MgHfIrZn [F-43m] by DFT-PBEsol → lowest optical-branch frequency at the BZ center (negative for an imaginary mode) 102.9 1/cm, electron-phonon mass enhancement parameter λ 0.504, electron MFP at 300 K 4.031 nm
PbBr3 [C2/m], +2.25% shear strain between [100] and [010] by r2SCAN+rVV10 → calculated minimum direct energy gap 2.228 eV